First-principles data

r2SCAN with HSE06 band edges predicts that Nb on Ti's site in hexagonal BaTiO3 in P63/mmc (site 2a at 0 0 0, in the growth that favours it most) (remark: further charges may be stable; The perfect crystal gains by a distortion that a defect or a carrier set off in another calculation, so it is probably unstable at 0 K, and these numbers are for the undistorted form) has a formation energy at the VBM for charge state +1 of -2.98 eV.
r2SCAN+U predicts that Gd3MoO7 in Pnma has a ΔE_hull of 3 meV per atom.
r2SCAN+SOC predicts that valence-band holes in orthorhombic BaBi2O6 in Fddd has a maximum PF/τ at 900 K of 19 ×10¹⁰ W/(m K² s).
r2SCAN with HSE06 band edges gives oxygen-site fluorine in monoclinic Cu3POSe3 in Cm (growth conditions most conducive to defect formation) a formation energy at the VBM for charge state +1 of 0.56 eV.
r2SCAN with HSE06 band edges predicts that Si on V's site in Zn4V2O9 in P21 (site 2a at 0.36 0.19 0.52, in the growth that favours it most) has a defect formation energy E^f for a mid-gap Fermi level of 0.82 eV.
r2SCAN+rVV10 gives monoclinic K2SmBiSe4 in P2/m (remark: 4f levels left out) a calculated band gap including spin-orbit coupling of 1.72 eV and a calculated min. direct gap (incl. SOC) of 1.72 eV.
DFT-r2SCAN gives orthorhombic YIrSi in Pnma a zz component of the Ir electric-field-gradient tensor in its principal axis system of 13.7 ×10²¹ V/m², an Ir-site field-gradient asymmetry parameter of 0.99, a magnitude of the Ir quadrupole coupling constant of 270 MHz and a highest-frequency Ir NQR line of 156 MHz.
r2SCAN+rVV10 gives hexagonal MnMoSe4 in P-6m2 a 1D u_rms(Mn) at 0 K of 0.043 Å, a 1D u_rms(Mo) at 0 K of 0.033 Å and a 1D u_rms(Se) at 0 K of 0.040 Å.
r2SCAN+rVV10 predicts that trigonal La6Co2Pt in P-31m has a La-site field-gradient asymmetry parameter of 0.38.
DFT-r2SCAN gives the 193Ir Mössbauer spectrum of La3Mg3Ir2Au in P-62m an iridium quadrupole splitting Δ of 2.66 mm/s, a zz component of the Ir electric-field-gradient tensor in its principal axis system of 17.3 ×10²¹ V/m² and an Ir-site field-gradient asymmetry parameter of 0.00.
r2SCAN+SOC predicts that Zr2Fe3Ge in P63/mmc has a MCA constant of -0.32 MJ/m³ and an E_MAE of -0.061 meV per magnetic atom.
r2SCAN+SOC predicts that AuCrTe2 in R-3m has a Te orbital moment for magnetization along the c axis of 0.025 μ_B, a Cr orbital moment for magnetization along the a axis of 0.001 μ_B and a Te orbital moment for magnetization along the a axis of 0.008 μ_B.